With hybrid DFT (HSE06), we obtain for cubic double perovskite Sr2AlNbO6 (under biaxial strain of +3% in the (001) plane) a volume of 12.2 Å³ per atom.
With DFT-PBEsol, we obtain for GdScCu4 (space group Pmna, orthorhombic) a lattice constant a of 6.476 Å, a lattice constant b of 8.401 Å, a lattice constant c of 7.137 Å, a density of 7.807 g/cm³ and a mean distance to the nearest neighbour of 2.538 Å.
With SevenNet-l3i5 (machine-learned potential), we obtain for ullmannite-type IrBiSe (uniaxial [111] strain of +0.8%) a volume of 21.8 Å³ per atom.
With revTPSS, we obtain for WSnPtS6 (space group P3m1) a density of states within about 0.2 eV of the Fermi level of 0.171 states/eV per atom.
Calculations on Mg7Bi2 (space group P-31m) (on the lattice of In7Bi2) with HLE17 (remark: doubtful) yield a density of states within about 0.2 eV of the Fermi level of 0.648 states/eV per atom.
Calculations on HfFeIr2 (space group P4/mmm, tetragonal) with DFT (r2SCAN) (remark: doubtful: it relaxed to a cell whose proportions differ from the given one's by over 8%) yield a formation energy of -0.67 eV per atom.
Calculations on HgZnSi2O6 (space group P3m1) with hybrid DFT (HSE06) yield a theoretical band gap of 1.09 eV.
With PBE0, we obtain for CsBrCl2 (space group P63/mmc, hexagonal) (under biaxial strain of +2% in the (0001) plane) a theoretical band gap of 4.72 eV.